First-principles data

Compound & Case & Theory & Remark & Core-level Hf 4f7/2 binding-energy shift (relative to Hf bonded to 4 O in gaseous Hf(OMe)4) [eV] & Initial-state part of the Hf 4f7/2 shift (relative to Hf bonded to 4 O in gaseous Hf(OMe)4) [eV] & Final-state (screening) part of the Hf 4f7/2 shift (relative to Hf bonded to 4 O in gaseous Hf(OMe)4) [eV] \\
\hline
hydroxylated monoclinic HfO2(-111), with 2.3 terminal OH and 2.3 bridging OH per nm² & Hf atom (bonded to 4 O, and to 2 O of the surface) of intact adsorbed Hf(OMe)4, coverage 0.76 per nm² & r2SCAN ΔSCF on r2SCAN+rVV10 geometries & not checked against measurements; a bond of the surface opens; less sure for a transition metal in a compound & -0.10 & 1.11 & -1.21 \\
low-cristobalite SiO$_2$ (101) facet terminated by single silanols at 4.9/nm² & Hf atom (in C2H7HfO2; bonded to H and 2 O, and to 2 O of the surface) of the adsorbed product of the step O-Hf(OMe)3* → O-HfH(OMe)2* + H2C=O (earlier: Hf(OMe)4 monomer binds at O-H and loses OMe as MeOH), areal coverage of 0.61 per square nanometer & r2SCAN ΔSCF on r2SCAN+rVV10 geometries & not checked against measurements; the product may have lower forms; less sure for a transition metal in a compound & 0.78 & 1.44 & -0.66 \\